Simulation summary

DFT (r2SCAN) gives an extra Ag atom in organosilicate glass (SiCOH) with CH$_2$ as a quarter of its bridges (charge state q = +1, lowest-energy site per supercell, averaged over supercells) (remark: this method missed its lab check; the glass is a bond-switching model) a distance from Ag to its nearest atom of 2.36 Å. DFT (r2SCAN) gives interstitially incorporated Ag in amorphous La$_2$Si$_2$O$_7$ (charge state q = 0, lowest-energy site per supercell, averaged over supercells) (remark: this method missed its lab check; a learned potential made the glass) a distance from Ag to its nearest atom of 2.35 Å. DFT (r2SCAN) gives interstitially incorporated Ag in amorphous HfSiO$_4$ (charge state q = +2, lowest-energy site per supercell, averaged over supercells) (remark: this method missed its lab check; a learned potential made the glass) a distance from Ag to its nearest atom of 2.15 Å. DFT (r2SCAN) gives an extra Ag atom in hydrogenated amorphous silicon carbide (SiC:H) with 42% H (charge -1, mean over cells' lowest sites) (remark: this method missed its lab check; the glass is a bond-switching model) a distance from Ag to its nearest atom of 1.90 Å.